Simulation summary

DFT (r2SCAN) run on Ni2Zn3Si (space group #227), point defect V_Ni×, Ni-rich finished: ΔEf = 1.4 eV
DFT (r2SCAN) run on PbTi3O7 (space group P21/m), neutral O vacancy, site 2e at 0.83 0.25 0.94, O-rich finished: ΔEf = 4.6 eV
DFT (r2SCAN) run on Al7BN8 (space group #8), point defect V_Al×, site 4b at 0.34 0.24 0.17, Al-rich finished: ΔEf = 8.2 eV
DFT (r2SCAN) run on Pd3S (space group #63), point defect V_Pd×, site 8g at 0.19 0.35 0.25, Pd-rich finished: ΔEf = 0.5 eV
r2SCAN+rVV10 run on CH7CuN9 (space group #15), point defect V_N×, site 8f at 0.11 -0.0 0.06, N-rich finished: ΔEf = -1.1 eV
DFT (r2SCAN) run on CrB-type TaB, point defect V_Ta×, Ta-rich finished: ΔEf = 4.6 eV
DFT (r2SCAN) run on V2CAs (space group #194), point defect Vac_As×, As-rich finished: ΔEf = 1.5 eV
DFT (r2SCAN) run on Sc3RhSi3 (space group #62), point defect V_Rh×, Rh-rich finished: ΔEf = 3.6 eV
r2SCAN+rVV10 run on TiGeTe6 (space group #12), point defect V_Te×, site 4i at 0.35 0 0.98, Te-rich finished: ΔEf = 0.7 eV
r2SCAN+rVV10 run on Ge4TeSe3 (space group R3m), neutral Te vacancy, Te-rich finished: ΔEf = 1.6 eV
r2SCAN+rVV10 run on In2SbAs (space group #115), point defect V_In×, In-rich finished: ΔEf = 2.9 eV
DFT (r2SCAN) run on ErPt2Si2 (space group #129), point defect V_Si×, site 2b at 0.75 0.25 0.5, Si-rich finished: ΔEf = 1.1 eV
DFT (r2SCAN) run on TbAu2In (space group Fm-3m), neutral Tb vacancy, Tb-rich finished: ΔEf = 3.0 eV
DFT (r2SCAN) run on NbRuB (space group #51), point defect V_Ru×, site 2f at 0.25 0.5 0.8, Ru-rich finished: ΔEf = 1.6 eV
DFT (r2SCAN) run on Ca4Ru6O19 (space group #197), point defect V_Ca×, Ca-rich finished: ΔEf = 8.8 eV
DFT (r2SCAN) run on LaInO3 (space group #185), point defect V_O×, site 6c at 0.35 0 0.43, O-rich finished: ΔEf = 4.3 eV
r2SCAN+U run on double perovskite Sr2NiTeO6 (space group #12), point defect V_Sr×, Sr-rich finished: ΔEf = 10.2 eV
DFT (r2SCAN) run on monoclinic Cu2SiS3, point defect V_Cu×, site 4a at 0 0.25 0.5, Cu-rich finished: ΔEf = 0.4 eV
DFT (r2SCAN) run on Fe3Co (space group #123), point defect V_Co×, Co-rich finished: ΔEf = 2.7 eV
DFT (r2SCAN) run on BaVS3 (space group Cc), neutral Ba vacancy, Ba-rich finished: ΔEf = 6.2 eV
r2SCAN+rVV10 run on GeSiS3 (space group #14), point defect V_Ge×, Ge-rich finished: ΔEf = 1.7 eV
DFT (r2SCAN) run on Cd2SnGeP4 (space group #82), point defect V_Ge×, Ge-rich (remark: ends as P on Ge's site beside a vacancy of P) finished: ΔEf = 1.6 eV
DFT (r2SCAN) run on Ba2ZrTiO6 (space group #225), point defect V_Ti×, Ti-rich finished: ΔEf = 15.3 eV
DFT (r2SCAN) run on perovskite YGaO3, point defect V_O×, site 4c at 0.47 0.25 0.61, O-rich finished: ΔEf = 5.9 eV